At the DD-RSH-CAM with spin-orbit coupling level, CuAlTe2 (space group P-4m2) shows a calculated band gap of 1.70 eV. Experiment gives CuAlTe2 (chalcopyrite, I-42d) a band gap of 2.06 eV (300 K). At the hybrid DFT (HSE06) level, thallium(I) orthovanadate (space group Imm2, #44) shows a calculated band gap of 3.37 eV.